Within MACE-MPA-0 (machine-learned potential), the (10-10) surface of CoAl2 in P-3m1 (4.8 Å film) is found to have a surface energy per unit area of 1.3 J/m^2.
A neutral missing arsenic atom (V_{As}) (site 2 of 5) in In₂Al₄NAs₅ in P3m1 (36 atoms/cell) was studied in DFT (PBEsol), where its average outward movement of the atoms coordinating the defect site equals -0.291 Å and its displacement d_max of the most displaced host atom equals 0.320 Å.
Within DFT (PBEsol), the (11-20) surface of InGaNSb in R3m (7.8 Å film) is found to have an ionization potential (IP) of 4.5 eV.
Within WC, the (111) facet of fluorite-type PtSn₂ (film 7.4 angstroms in thickness) is found to have a surface energy per unit area of 0.7 J/m^2.
Selenium at the phosphorus position (Se_{P}) in TiVP₂Te₆ in C2 (Se doping level: 16.7%) was studied in rVV10, where its cell length a equals 7.357 Å, its unit-cell parameter b equals 11.57 Å, its c lattice constant equals 7.406 Å, its average nearest-neighbor distance at the doped site equals 2.387 Å and its change in average atomic volume equals 0.968 %.
Within PBE+rVV10L, a neutral Zr-on-Ti antisite in ZrTi2N3 in P-3m1 (24-atom cell, from the pure elements) (remark: doubtful: it includes the strain energy of another functional's geometry) is found to have a defect formation energy of 0.2 eV.
A neutral titanium-on-tungsten antisite (Ti_{W}) in titanium tungsten carbide Ti₃WC₂ in Ima2 (24 atoms/cell) was studied in DFT (r2SCAN), where its average outward movement of the atoms coordinating the defect site equals 0.013 Å and its displacement d_max of the most displaced host atom equals 0.049 Å.
The (010) surface of Sc2TiSiO7 in Cm (12.9 Å film) was studied in DFT-LDA, where its surface energy per unit area equals 1.5 J/m^2.
The (001) facet of alpha-Sr₂VO₄ in I4/mmm (film 12.6 angstroms in thickness) was studied in DFT (r2SCAN), where its density of electronic states g(E) within roughly 0.2 eV on either side of the Fermi level equals 0.334 states/eV per atom, its spin polarisation near the Fermi level equals 97.97 % and its maximum atom-resolved spin moment equals 0.985 μB.
The (110) facet of pyrite-type zinc diselenide (film 4.5 angstroms in thickness) was studied in HSE06@PBE, where its ionization potential (IP) equals 6.0 eV.
Within r2SCAN+D3(BJ), a neutral bromine self-interstitial (Brᵢ) in Cs₂Ge₂Br₃I₃ in Cm (30-atom simulation cell, with respect to the elemental phases) (remark: doubtful: it includes the strain energy of another functional's geometry) is found to have a defect formation energy of 0.4 eV.
A 2D sheet of BiSb₅Se₂Te₇ in Cm (1-layer) was studied in r2SCAN+D3(BJ), where its cleaving energy equals 0.3 J/m^2.
Within DFT (r2SCAN), tin at the zirconium position (Sn_{Zr}) in Zr-Hg compound ZrHg₃ in Pm-3m (substitution level 1/8) is found to have a density of electronic states g(E) within roughly 0.4 eV on either side of the Fermi level of 0.616 states/eV per atom.
The (10-10) surface of h-MgO in P63/mmc (18.1 Å film) was studied in DFT (PBE), where its theoretical electronic band gap equals 3.2 eV. Experimentally, bulk MgO (rock salt, Fm-3m) has a band gap of 7.7 eV.
Within PET-OMat-S (machine-learned potential), a sheet of GeIn2Te4 in R-3m (1 layer) (remark: doubtful: it includes the strain energy of another functional's geometry) is found to have a formation energy of -0.2 eV/atom.
the scandium aluminum gallium nitride Sc₈AlGaN₁₀ in P-1 was studied in DFT (PBE), where its volume equals 11 Å3/atom.
Within DFT (r2SCAN), In₂AlAs₂Sb in Imm2 is found to have a mh* (harmonic average over directions) of 0.088 m0.
the titanium nickel tin silicide Ti₂Ni₂SnSi in Pmn2₁ was studied in PET-OMat-S (machine-learned potential), where its volume equals 15 Å3/atom.
Within DFT (PBEsol), the (010) surface of diaspore (HAlO2) in Pnma (7.1 Å film) is found to have an E_vac − E_CBM of 2.6 eV.
GeSi₂C₂Sn in P3m1 was studied in DFT-LDA, where its density of electronic states g(E) within roughly 0.4 eV on either side of the Fermi level equals 0.134 states/eV per atom.
The (100) surface of Pt2GeSi in Pmn21 (3.6 Å film) was studied in DFT (r2SCAN), where its density of electronic states g(E) within roughly 0.2 eV on either side of the Fermi level equals 0.533 states/eV per atom.
Within WC, the (001) facet of rock-salt tin(II) telluride (film 6.3 angstroms in thickness) (remark: doubtful: it includes the strain energy of another functional's geometry) is found to have a surface energy per unit area of 0.2 J/m^2.
The (11-20) facet of CdZnSeTe in R3m (film 6.5 angstroms in thickness) was studied in HSE06@PBE, where its theoretical electronic band gap equals 2.3 eV.
A neutral missing nickel atom (V_{Ni}) (site 2 of 2) in sodium lanthanum nickel silicide NaLaNi₄Si₂ in P-6m2 (32 atoms/cell) was studied in DFT-LDA, where its density of electronic states g(E) within roughly 0.4 eV on either side of the Fermi level equals 0.648 states/eV per atom.
Within MACE-MPA-0 (machine-learned potential), MnPdSi in P-62m is found to have an elastic tensor component C44 of 86.01 GPa, a maximum phonon frequency at Γ (simulation cell) of 338.7 cm^-1, a VRH Poisson's ratio of 0.311, an isotropic aggregate VP of 5.273 km s⁻¹, a transverse sound velocity vt of the polycrystalline aggregate of 2.760 km s⁻¹ and an elastic-constant Debye temperature TD of 381.4 K.
Ge₂SnSi₃N₈ in C2 was studied in DFT (PBEsol), where its average distance between Si and its 4 nearest neighbours equals 1.763 Å and its average distance between Sn and its 4 nearest neighbours equals 1.984 Å.
Within DFT (r2SCAN), the (010) facet of rubidium oxide RbO in Immm (film 11.9 angstroms in thickness) is found to have an ionization potential (IP) of 2.7 eV.
the cadmium mercury telluride CdHg₂Te₃ in Imm2 was studied in DFT (PBEsol), where its formation energy equals -0.2 eV/atom.
Within r2SCAN+SOC, barium disilicide (BaSi₂) in P6/mmm is found to have a density of electronic states g(E) within roughly 0.2 eV on either side of the Fermi level of 0.564 states/eV per atom.
Within DFT-LDA, a neutral sodium-on-bismuth antisite (Na_{Bi}) in sodium bismuth sulfide (NaBiS₂) in R-3m (28 atoms/cell) is found to have a total magnetic moment per cell of 0.000 μB and a maximum atom-resolved spin moment of 0.000 μB.
Within DFT (PBEsol), In₄Ga₂P₃SbAs₂ in Cm is found to have an alloy formation enthalpy from the Cm parent compounds In₄Ga₂P₃Sb₃ and In₄Ga₂P₃As₃ of 10.47 meV atom⁻¹.
Within PET-OMat-S (machine-learned potential), Y₃TlZnAs₃P in R3m is found to have a volume of 32 Å3/atom.